Calculated properties

r2SCAN with HSE06 band edges gives the H interstitial in trigonal yttrium oxyfluoride (dopant-favourable growth limit, μ_H − μ_H(elemental) = -0.71 eV) (remark: a lower state may be missing; not checked against measurements) a defect formation energy at the valence band maximum (q = +1) of -1.85 eV, a defect formation energy at the valence band maximum (q = -1) of 5.90 eV and a formation energy with the Fermi level at midgap of 1.47 eV.

r2SCAN with HSE06 band edges predicts that interstitial W in ceria (CeO2) in Fm-3m (in the growth that favours it most, with chemical potentials relative to the elements of -0.29 eV for W) (remark: a lower state may be missing; an unsure finite-size correction; not checked against measurements) has a defect formation energy at the valence band maximum (q = +6) of -10.54 eV, a defect formation energy at the valence band maximum (q = +5) of -9.04 eV, a defect formation energy at the valence band maximum (q = +4) of -7.67 eV and a formation energy with the Fermi level at midgap of -0.41 eV.

r2SCAN with HSE06 band edges gives vanadium (V, which isn't a vacancy) on Si's site in 4H-SiC in P63mc (on the 2a site with 4 C neighbours at a mean 1.88 Å, in the growth that favours it most, with chemical potentials relative to the elements of -1.21 eV for V and -0.59 eV for Si) (remark: not checked against measurements) a defect formation energy at the valence band maximum (q = +1) of 1.19 eV, a defect formation energy at the valence band maximum (q = 0) of 2.66 eV, a defect formation energy at the valence band maximum (q = -1) of 4.88 eV, a defect formation energy at the valence band maximum (q = -2) of 8.64 eV and a formation energy with the Fermi level at midgap of 2.66 eV.

HSE gives the Ru interstitial in GeAsSe in #52 (μi = μi(pure element) for every species) (remark: a lower state may be missing; a hybrid suits this metal reservoir poorly; not checked against measurements) a defect formation energy at the valence band maximum (q = -3) of 7.58 eV.

r2SCAN with HSE06 band edges predicts that C incorporated on the O sublattice in PZT 50/50 in #160 (Wyckoff site 9b, coordinated by 1 Zr, 1 Ti and 1 Pb at an average distance of 2.19 Å, growth conditions most favorable for this defect, Δμ_C = -0.09 eV and Δμ_O = -2.49 eV relative to the elemental phases) (remark: not checked against measurements) has a defect formation energy at the valence band maximum (q = +5) of -5.73 eV, a defect formation energy at the valence band maximum (q = +4) of -4.21 eV, a defect formation energy at the valence band maximum (q = +3) of -1.14 eV, a defect formation energy at the valence band maximum (q = +2) of 1.04 eV, a defect formation energy at the valence band maximum (q = +1) of 3.13 eV and a defect formation energy at the valence band maximum (q = 0) of 5.34 eV.

r2SCAN with HSE06 band edges predicts that Cd on In's site in InAl7N8 in Cm (an ordered alloy, with chemical potentials relative to the elements of 0 eV for Cd and 0 eV for In) (remark: not checked against measurements) has a defect formation energy at the valence band maximum (q = -1) of 4.03 eV and a formation energy with the Fermi level at midgap of 1.77 eV.

r2SCAN with HSE06 band edges predicts that Sr incorporated on the Si sublattice in sinoite (disilicon dinitride oxide) (under the most favourable growth conditions for the dopant, Δμ_Sr = -3.13 eV and Δμ_Si = -1.6 eV relative to the elemental phases) (remark: not converged with the cell's size; not checked against measurements) has a defect formation energy at the valence band maximum (q = +2) of 6.37 eV, a defect formation energy at the valence band maximum (q = 0) of 9.16 eV and a defect formation energy at the valence band maximum (q = -2) of 13.13 eV.

r2SCAN with HSE06 band edges predicts that Ag on Si's site in GeSi3 in P-4m2 (an ordered alloy, on the 2g site with 2 Si + 2 Ge neighbours at a mean 2.38 Å, in the growth that favours it most, with chemical potentials relative to the elements of 0 eV for Ag and 0 eV for Si) (remark: the defect may not keep this charge in a larger cell; not checked against measurements) has a defect formation energy at the valence band maximum (q = -2) of 4.63 eV.